Simulation summary

Q: What does r2SCAN+U and HSE06 give for MgMnGa2O6 (R3, No. 146)?
A: The highest polar LO phonon frequency is 740 cm^-1.

Q: What does r²SCAN give for TiW3 (Fm-3m, No. 225) (at 600 K)?
A: The heat-carrier mean free path (median) is 92 nm, the median v_g of heat-carrying phonons is 2.6 km/s and the median heat-carrier lifetime is 35 ps.